DFT results

* Ta impurity at the (20-21) symmetric tilt boundary with [1-210] tilt axis in hexagonal close-packed Ru, Ru substitutional site, 2.4 Å off the boundary plane, 1 solute/0.72 nm²: r²SCAN (remark: this method missed its lab check) impurity segregation energy with respect to the substitutional position in bulk Ru (negative = attractive) -0.07 eV